Simulation summary

Calculations on InZr6Sb (Pm-3, #200) with DFT-r2SCAN yield a volume of 22.4 Å3/atom.

With DFT-r2SCAN, we obtain for In4Pt2Y5 (Pbam, #55) a volume of 24.4 Å3/atom.

Calculations on Sr2RuC18H18Br2Cl4 (P-1, #2) with r²SCAN+rVV10 yield a volume of 11.7 Å3/atom.

Calculations on In16O17 (Cm, #8) with DFT-r2SCAN yield a volume of 18.0 Å3/atom.

With DFT-r2SCAN, we obtain for Al2CuCo2Ta2Li (R3m, #160) a volume of 13.1 Å3/atom.

With r²SCAN+rVV10, we obtain for LaTlTeSe (F-43m, #216) a volume of 34.2 Å3/atom.

With r²SCAN+rVV10, we obtain for Ga2BeSe4 (I-4, #82) a volume of 22.0 Å3/atom.

With r²SCAN+rVV10, we obtain for CsNaGa2Sb7As (Pmn21) a volume of 31.9 Å3/atom.